Calculated properties

Ag3Al5 (space group P3m1), substitutional zinc on the aluminum site (Zn(Al)) (site 6 of 10), 10% Zn by SCAN+rVV10 => density of states within about 0.4 eV of the Fermi level 0.335 states/eV per atom
Ru3CoAl4 (space group P4/mmm), Cu substituting for Co, 1 in 4 by HSE06 => density of states within about 0.4 eV of the Fermi level 0.445 states/eV per atom
6R-TaS2 (space group R3m), substitutional iodine on the sulfur site (I(S)) (site 1 of 4), 25% I by r2SCAN+rVV10 => density of states within about 0.4 eV of the Fermi level 0.527 states/eV per atom
Ca3Zn8In3 (space group C2/m), substitutional cadmium on the indium site (Cd(In)) (8-fold site), 1 in 6 by HISS => density of states within about 0.4 eV of the Fermi level 0.296 states/eV per atom
Zr5S8 (space group C2/m), neutral Zr vacancy (site 3 of 3), 26-atom cell by WC => density of states within about 0.4 eV of the Fermi level 0.342 states/eV per atom
D022 VAl3 (space group I4/mmm) by vdW-DF-C09 => density of states within about 0.4 eV of the Fermi level 0.289 states/eV per atom
PtAlO4 (space group I41md), neutral platinum-on-aluminum antisite (Pt(Al)), 24-atom cell by GGA-PBEsol (remark: doubtful: the average over energy may be far from the value at the Fermi level itself, and can even change the other way) => density of states within about 0.4 eV of the Fermi level 0.410 states/eV per atom
RuIrO4 (space group Cmmm), neutral O interstitial, 24-atom cell by GGA-PBEsol => density of states within about 0.4 eV of the Fermi level 0.524 states/eV per atom
Ca2GdO3 (space group C2/m), substitutional yttrium on the gadolinium site (Y(Gd)), 1 in 4 by GGA-PBEsol => density of states within about 0.4 eV of the Fermi level 0.315 states/eV per atom, spin polarisation near the Fermi level -16.33 %, net spin moment of the cell 6.881 μB, largest spin moment on one atom 6.861 μB
Hf3ZrPt4Pd8 (space group I4/mmm) by r²SCAN => density of states within about 0.4 eV of the Fermi level 0.364 states/eV per atom, energy of mixing from HfPtPd2 and ZrPtPd2 in the P4/mmm structure 0.936 meV/atom
RhCu3Al6 (space group P3m1), substitutional indium on the aluminum site (In(Al)) (site 1 of 6), 1 in 18 by r²SCAN => density of states within about 0.4 eV of the Fermi level 0.180 states/eV per atom
NiSn2 (space group Fm-3m), neutral nickel vacancy (V(Ni)), 24-atom cell by r2SCAN+rVV10 (remark: doubtful) => density of states within about 0.4 eV of the Fermi level 0.349 states/eV per atom
ScPtAu (space group I4mm) by MS-PBEl => density of states within about 0.4 eV of the Fermi level 0.468 states/eV per atom
Sc2IrAl (space group Fm-3m), neutral Ir vacancy, 32-atom cell by HSE06 => density of states within about 0.4 eV of the Fermi level 0.343 states/eV per atom
Zr2TiIr2In3 (space group Amm2) by vdW-DF3-opt2 => density of states within about 0.4 eV of the Fermi level 0.493 states/eV per atom
Mg12PtIn3 (space group P4/mmm), neutral In interstitial, 32-atom cell by r2SCAN-L => density of states within about 0.4 eV of the Fermi level 0.395 states/eV per atom